## Co(0001) with adsorbed CH3N(C)CH2CN(CH)CH3
rev-vdW-DF2 results
shortest bond from adsorbate C to surface Co: 1.80 Å
shortest bond from adsorbate N to surface Co: 2.08 Å
longest C-N bond length within the adsorbate: 1.47 Å
C-C bond length within the adsorbate: 1.53 Å